crystal	theory	remark	adsorption energy relative to the free atom (negative = bound) [eV]
a single Ni adatom on Cu(110)	GGA-PBEsol	the same calculation in r2SCAN+rVV10 missed its lab check on metal adatoms	-4.474